{"compound": "TaSn2SSe5", "space_group": "Cm", "method": "r2SCAN+D3(BJ)", "density of states within about 0.4 eV of the Fermi level [states/eV per atom]": 0.214}